Computed values

[DFT-r2SCAN] low-density non-crystalline InGaZnO4 (mass density 5.24 g/cm³), O atom (neighbours Zn at 1.96 Å (which has 4 O), Zn at 1.98 Å (4 O), In at 2.19 Å (6 O), In at 2.22 Å (4 O); 2.51 Å from the defect) at an O vacancy (charge 0; the missing O was bonded to 2 In and 1 Zn; nearest metals In at 1.6 Å, In at 1.7 Å, Zn at 2.2 Å, Ga at 3.2 Å and Zn at 3.3 Å) (remark: such values missed their lab check; a learned potential made the glass): NQCC C_Q for ¹⁷O = -2.03 MHz, EFG asymmetry parameter η = 0.69